First-principles data

- surface reaction cyclo[CH2CH2CH2CHCH](ads) → cyclo[CH2CH2CHCHCH](ads) + H(ads) on Ru(0001): RPBE//rev-vdW-DF2 forward activation barrier from the adsorbed reactant 0.42 eV, Ea,app (from the gas-phase reactant) 0.24 eV
- the reaction CHNH2* → CHNH* + H* on Mo(321): r2SCAN+rVV10//rev-vdW-DF2 (remark: the same calculation in rev-vdW-DF2 missed its lab check) forward activation barrier from the adsorbed reactant 0.79 eV